Computed values

Q: What does HSE06 give for a (010)-oriented surface of P<sub>6</sub>Sc<sub>5</sub>Zr (C2/m, No. 12) (5.6 Å thick film)?
A: The theoretical energy gap is 0.00 eV.

Q: What does PET-MAD-S 1.6 (machine-learned potential) give for Sc9NbGe6 (P-31m) (far pair)?
A: The pair interaction energy E<sub>int</sub> (negative values indicate attraction) is -0.187 eV.

Task: estimate the PBEsol+DMFT result for an isolated sheet of vanadium(IV) selenide (Cmce, No. 64) (4-layer slab).
Answer: largest paramagnetic-state d-shell local moment at long times 0.664 Bohr magnetons, largest instantaneous d-electron local moment 1.891 Bohr magnetons and mass enhancement factor 1.713

Q: What does TM give for a Vac<sub>Ta</sub><sup>0</sup> center in ordered Ta<sub>0.8</sub>Nb<sub>0.2</sub> (I4/m, No. 87) (25 atoms/cell)?
A: The D(E) averaged from about 0.4 eV below to about 0.4 eV above E<sub>F</sub> is 1.321 states/eV per atom.

Task: estimate the PBEsol result for PdYZn (P-62m, No. 189).
Answer: ΔH<sub>f</sub> -0.73 eV atom⁻¹

Task: estimate the SG4 result for RhSeI (P21/m) (remark: doubtful: it includes the strain energy of another functional's geometry).
Answer: ΔH<sub>f</sub> -0.42 eV atom⁻¹

Task: estimate the LDA result for As substituting for N (5-fold site) in Mg3BN3 (P63/mmc) (1 in 24) (remark: doubtful: it includes the strain energy of another functional's geometry).
Answer: substitution energy E<sub>sub</sub> 3.52 eV

Q: What does MS0 give for Ba2SrInGaSn2 (P1) (remark: doubtful: it includes the strain energy of another functional's geometry)?
A: The enthalpy of mixing ΔH<sub>mix</sub> from the Imm2 end members Ba<sub>3</sub>InGaSn<sub>2</sub> and Sr<sub>3</sub>InGaSn<sub>2</sub> is 6.874 meV/atom.